{"compound": "Br-modified Al(111) (1.2 Br nm⁻² added to the bare surface)", "system": "recoil ejection of AlBr from the surface, one run with AlBr recoiling as a unit at an initial 2.963 eV along the outward normal, bound to the surface by 6 Al–Al bonds, its Al starting 2.37 Å below the uppermost atom, 0.83 nm² supercell at 0 K", "method": "r²SCAN molecular dynamics", "sphere-integrated magnetic moment on the AlBr fragment after 23.37 fs [μB]": 0.00, "sphere-integrated magnetic moment on the AlBr fragment after 46.72 fs [μB]": 0.00, "sphere-integrated magnetic moment on the AlBr fragment after 70.09 fs [μB]": 0.00, "sphere-integrated magnetic moment on the AlBr fragment after 101.26 fs [μB]": 0.00, "sphere-integrated magnetic moment on the AlBr fragment after 144.11 fs [μB]": 0.00, "sphere-integrated magnetic moment on the AlBr fragment after 202.55 fs [μB]": 0.00}
{"compound": "diamond cubic Si", "system": "tellurium–selenium defect pair (TeSi–SeSi), overall spin moment 1 μB when the defect charge is +1, 0 μB when it is 0", "method": "DFT-r2SCAN", "remark": "depends on the cell's size; this method missed its lab check", "(1+/0) CTL above the VBM [eV]": 0.70, "(1+/0) CTL below the CBM [eV]": 0.07}
{"compound": "VN", "space_group": "P-6m2", "system": "vacancy-assisted bismuth migration, substituting for V, as a complex with a vacant V site", "method": "DFT-r2SCAN", "remark": "not checked against measurements; a structure wasn't relaxed in its final electronic state; activation energies built on it missed their lab check", "migration barrier within the (001) plane [eV]": 3.02, "upper bound on the barrier to 3D long-range migration, Em [eV]": 3.41, "peak energy of the highest impurity–vacancy exchange step, measured from the most strongly bound impurity–vacancy pair [eV]": 1.47}
{"compound": "amorphous In-Ga mixed oxide with a molar In-to-Ga ratio of 2:1", "system": "In atom (bonded to 6 O; 2.89 Å from the defect) at interstitial H (charge -1; as a hydroxyl; nearest metals Ga at 2.4 Å, In at 2.5 Å, In at 2.7 Å, In at 2.9 Å and In at 3.0 Å)", "method": "LAK on r²SCAN geometries", "remark": "such values missed their lab check, which had only other elements; a learned potential made the glass; the structure isn't a minimum in HSE06; it may ionize in a larger cell; metals trap two of the electrons, and in HSE06 such forms are almost never as stable as charge +1", "quadrupole coupling constant C_Q of ¹¹⁵In [MHz]": 258}
{"compound": "bixbyite In2O3", "space_group": "Ia-3", "system": "zinc–gallium defect pair (ZnIn–GaIn), charge 0, spin 1/2, on the In site with 6 O at a mean 2.18 Å and the In site with 6 O at a mean 2.19 Å, about C1 symmetry, nucleus: Ga with 6 O at 1.97 to 2.12 Å, part of the defect, 2.12 Å from the atom with the most spin", "method": "DD-PBE0 on HSE06 geometries", "remark": "a lower, rearranged state exists; the isotropic part lacks core polarization", "gallium-69 contact hyperfine constant [MHz]": -42.9, "anisotropic part (A∥ − a_iso)/2 of the ⁶⁹Ga hyperfine interaction [MHz]": 0.68}
{"compound": "amorphous In-Zn oxide (In:Zn = 1:3)", "system": "Zn atom (bonded to 4 O; 3.00 Å from the defect) at interstitial H (charge -1; as H on metal; nearest metals Zn at 1.6 Å, Zn at 1.7 Å, In at 3.0 Å, Zn at 3.0 Å and In at 3.1 Å)", "method": "LAK on r²SCAN geometries", "remark": "such values missed their lab check; a learned potential made the glass; the structure isn't a minimum in HSE06; usually not the lowest form at this charge", "C_Q(⁶⁷Zn) [MHz]": 20.6}
{"compound": "WC", "space_group": "P-6m2", "system": "boron interstitial defect (B_i), most favorable B site, 3-fold coordinated by C, μ_B = μ(α-rhombohedral B)", "method": "DFT-r2SCAN", "remark": "not checked against measurements", "energy of solution ΔE_sol (ZPE not included) [eV]": 0.83}
{"compound": "corundum (Al2O3)", "system": "copper interstitial defect (Cu_i), overall spin moment 1 μB when the defect charge is +2, 0 μB when it is +1", "method": "DFT-r2SCAN", "remark": "this method missed its lab check", "(2+/1+) CTL above the VBM [eV]": 2.10, "(2+/1+) CTL below the CBM [eV]": 5.05}
{"compound": "pristine surface of amorphous InGaZnO4", "system": "N atom (in C9H17N2Zr; bonded to 2 C and Zr, and to Zn of the surface; one of 2 alike) of reacted ZrCp(NMe2)3 (split into C9H17N2Zr (on O and Zn) and C2H6N (on Ga)), adsorption density 0.86 nm⁻²", "method": "HSE06 ΔSCF on r²SCAN+rVV10 geometries", "remark": "not checked against measurements; one small patch, and a learned potential made the glass; other products may be lower", "N 1s BE shift relative to the average over 3 N atoms with 2 C and one Zr neighbor in free ZrCp(NMe2)3 molecules [eV]": 1.96}
{"compound": "otherwise H-covered 3C-SiC(001)-2×1", "system": "reaction AlCl3(g) → AlCl2* + Cl* (dissociative adsorption) at the two atoms of one dimer (bare Si and bare Si), 1.52 nm² cell", "method": "RPBE//r²SCAN+rVV10", "remark": "not checked against measurements", "energy of the product relative to the separated reactants [eV]": -1.74}
{"compound": "amorphous In-Zn oxide (In:Zn = 2:1)", "system": "O atom (bonded to 3 In and 1 Zn; 2.97 Å from the defect) at interstitial H (charge -1; as a hydroxyl; nearest metals In at 2.4 Å, In at 2.5 Å, In at 2.6 Å, Zn at 2.6 Å and In at 2.9 Å)", "method": "LAK on r²SCAN geometries", "remark": "such values missed their lab check; a learned potential made the glass; the structure isn't a minimum in HSE06; it may ionize in a larger cell; metals trap two of the electrons, and in HSE06 such forms are almost never as stable as charge +1; includes a lasting rearrangement of the glass; the sign means little, as η is near 1", "¹⁷O QCC (C_Q) [MHz]": 1.73}
{"compound": "cubic diamond (C)", "system": "magnesium–germanium defect pair (MgC–GeC), charge -1, spin 1/2, about Cs symmetry, nucleus: C with 2 C at 1.44 Å, 1 Mg at 1.81 Å and 1 Ge at 2.01 Å, with the most spin", "method": "DFT-HSE06", "¹³C hyperfine A-tensor eigenvalue closest to zero [MHz]": 96.7, "intermediate-magnitude principal value of the ¹³C hyperfine tensor [MHz]": 98.6, "¹³C hyperfine tensor eigenvalue with the largest absolute value [MHz]": 243, "part of the ¹³C hyperfine constant a_iso due to core-electron spin polarization [MHz]": -56.5}
{"compound": "the reaction Ir(EtCp)(chd)* → Ir(cyclo[CH2CHCHCHCHCH])(EtCp)* + H* on Ir(211) precovered with 1.6 (EtCp) per nm²", "system": "1.82 nm² cell, chd: 1,3-cyclohexadiene", "method": "harmonic transition-state theory on rev-vdW-DF2", "remark": "this method missed its lab check on clean surfaces' barriers; may be too fast, as any rise to the separated fragments isn't counted", "log₁₀ of the reaction probability per gas-surface collision at 300 °C, without blocking by the layer": 0.0}
{"compound": "V_Zn–2H near the a-HfO2/a-InGaZn4O7 interface", "system": "distance from interface 1 into the amorphous InGaZn4O7: 2.2 Å", "method": "DFT-r2SCAN", "remark": "one site in one model; the defect moves or rebonds away from this site; includes a wider rearrangement of the stack; the passivant doesn't stay bonded at the defect; not checked against measurements", "binding energy, positive = bound, referenced to 2 separate H interstitial atoms 5.8 Å into the amorphous InGaZn4O7, at EF = EV(a-InGaZn4O7) [eV]": 1.65}
{"compound": "H-covered Ge(001)-2×1", "system": "reaction SiH4(g) + H* → SiH3* + H2(g) (exchange with a surface group; the molecule's Si atom gives one of its own H atoms to the leaving group, and takes the surface's) at a surface Sn atom next to Ge, 2.56 nm² cell", "method": "ωB97M-V//r²SCAN+rVV10 with a CCSD(T) cluster correction", "remark": "not checked against measurements", "adsorption energy before reaction, E(adsorbed) − E(separated) [eV]": -0.26, "reaction energy from separated reactants to separated products [eV]": -0.31, "product-complex energy relative to the separated reactants (products adsorbed, not yet desorbed) [eV]": -0.38, "energy required to desorb the gaseous product [eV]": 0.07}
{"compound": "thermal ALD of TaSi2 on Si-terminated TaSi2(10-12) from Ta((CH3)3CN)(N(CH3)2)3, then Si2Cl6, then H2", "system": "doses: 10 Pa for 2 s then 100 Pa for 10 s then 100 Pa for 10 s, with 5 s purges", "method": "a mean-field microkinetic model on rev-vdW-DF2 (worse than guessing on published processes)", "remark": "this model missed its lab check; growth from the precursor alone may be false; the model has no sink for the precursor's carbon, so any that stays limits growth; some by-products' volatility is assumed; saturation is unsure, as dense layers rebuild the surface; no growth of TaSi2, with solid Si3N4 favoured; that may be false, as this functional puts deposition too far uphill", "net Si GPC at 300 °C [atoms/nm²]": 0.016, "net Ta GPC at 300 °C [atoms/nm²]": 0.0079}
{"compound": "reaction Hf(CH3O)(MeCp)2(CH3)(NH)* → Hf(CH3O)(MeCp)2(NH)* + CH3* on Hf/N-terminated HfN(100)", "method": "harmonic transition-state theory on optB88-vdW//rev-vdW-DF2", "remark": "the same calculation in rev-vdW-DF2 missed its lab check on barriers", "log10 of the rate constant of the forward reaction in s⁻¹ at 200 °C": 8.6, "log10 of the rate constant of the forward reaction in s⁻¹ at 300 °C": 9.3, "log10 of the rate constant of the forward reaction in s⁻¹ at 400 °C": 9.9, "base-10 logarithm of the per-site reverse rate constant in s⁻¹ at 300 °C and unit coverages": -0.8}
{"compound": "amorphous In-Ga-Zn oxide (In:Ga:Zn = 2:3:1)", "system": "Ga atom (bonded to 4 O; to 5 O without the defect; 3.89 Å from the defect) at an O vacancy holding two H (charge 0; as two H on metals; the missing O was bonded to 2 In and 2 Ga; nearest metals Ga at 2.2 Å, In at 2.3 Å, In at 2.4 Å, Ga at 2.5 Å and In at 3.4 Å)", "method": "LAK on r²SCAN geometries", "remark": "such values missed their lab check; a learned potential made the glass", "C_Q (e²qQ/h) of ⁷¹Ga [MHz]": 27.5}
{"compound": "amorphous In-Ga mixed oxide with a molar In-to-Ga ratio of 3:1", "system": "In atom (bonded to 6 O at 2.09 to 2.38 Å) (the lower in coupling of 2 such), pristine, quenched model 8", "method": "DFT-r2SCAN", "remark": "such values missed their lab check, which had only other elements; a learned potential made the glass", "quadrupole coupling constant C_Q of ¹¹⁵In [MHz]": -213, "EFG tensor asymmetry": 0.64}
{"compound": "SiMe3(NMe2) adsorbed on Ge(110), with one H on each top Ge atom", "system": "undissociated, 0.74 molecules/nm²", "method": "r²SCAN+rVV10", "remark": "not checked against measurements", "adsorption energy, negative when adsorption is favourable [eV]": -0.43}
{"compound": "the reaction dmap* + HCOOH* → Hdmap* + HCOO* on Cu(111)", "system": "Hdmap: 1-dimethylamino-2-propanol, dmap: 1-dimethylamino-2-propoxide", "method": "RPBE//rev-vdW-DF2", "remark": "no saddle, as the path falls straight to the products", "E_max(proposed path) − ΣE(separately adsorbed reactants) [eV]": 0.06}
{"compound": "fluorite CaF2", "system": "fluorine–lanthanum defect pair (F_i–La_Ca), net charge 0 e", "method": "DFT-r2SCAN", "remark": "such values missed their lab check, which had only other elements", "F 1s binding energy shift relative to defect-free bulk in the initial-state approximation (single atom 1.2 Å from the defect centre) [eV]": -1.04, "initial-state F 1s BE shift vs. the perfect crystal (avg. of 4 atoms, 2.1 Å from defect center) [eV]": 0.42, "initial-state Ca 2p BE shift vs. the perfect crystal (avg. of 2 atoms, 3.0 Å from defect center) [eV]": 0.18, "initial-state F 1s BE shift vs. the perfect crystal (avg. of 4 atoms, 3.3 Å from defect center) [eV]": 0.42, "initial-state F 1s BE shift vs. the perfect crystal (avg. of 4 atoms, 3.4 Å from defect center) [eV]": -0.09}
{"compound": "metathesis reaction MoO2Cl2 + In(CH3)3 → MoO2(CH3)Cl + In(CH3)2Cl in the gas phase", "method": "ωB97X-D3(BJ)", "first reactant's reacting Mo–Cl bond length [Å]": 2.24, "first-reactant Mayer bond order for the Mo–Cl bond that undergoes reaction": 1.00, "Hirshfeld charge q_Mo in reactant 1 [e]": 0.89, "length of the reacting In–C bond in the second reactant [Å]": 2.15, "BO_Mayer(In–C) of the reacting bond in reactant 2": 1.03, "Hirshfeld partial charge on the In atom of the second reactant [e]": 0.60}
{"compound": "Ti(OMe)4 adsorbed on bare monoclinic ZrO2(-111)", "system": "undissociated, 0.75 molecules/nm²", "method": "RPBE-D3//r²SCAN+rVV10", "remark": "not checked against measurements; counts from the monomer, though the vapour can be largely dimers", "adsorption energy, negative when adsorption is favourable [eV]": -2.78}